Calculated properties

compound & symmetry & case & method & remark & top zone-centre optical mode [cm-1] \\
\hline
MoWO$_5$ & Amm2 & - & PET-MAD-S 1.6 (machine-learned potential) & without LO-TO splitting & 741 \\
BaRh2GeAs & I4mm & - & rev-vdW-DF2 & without LO-TO splitting & 248 \\
In$_3$AlSb$_3$As & Cm & uniaxial strain ∥ [100]: -1% & r2SCAN & without LO-TO splitting & 323 \\
MgCd$_3$S$_4$ & R3m & -4.5% biaxial strain in (10$\bar{1}$0), no Poisson relaxation & HSE06 & without LO-TO splitting & 410 \\
PdAgZn2 & Fm-3m & - & PET-OMAD-S (machine-learned potential) & without LO-TO splitting & 182 \\
HgCd4Se4Te & Imm2 & on the lattice of HgZn4Se4Te & r2SCAN & without LO-TO splitting & 247 \\
RbCu$_3$TeSe & P3m1 & - & MACE-MPA-0 (machine-learned potential) & without LO-TO splitting & 310 \\
CdTiSeO$_6$ & P312 & using the CdTiTeO$_6$ cell parameters & PBEsol & without LO-TO splitting & 640 \\
CaNiMnGe$_2$ & I$\bar{4}$m2 & - & HSE06 & without LO-TO splitting & 259 \\
CdCN$_2$ & I$\bar{4}$2d & - & PBEsol & without LO-TO splitting & 2061 \\
Na$_2$Ga$_2$OSe$_3$ & C2 & - & PBEsol & without LO-TO splitting & 602 \\
CsCdBi & P4/nmm & [100], [001] shear strain component = +1.8% & PBEsol & without LO-TO splitting & 121 \\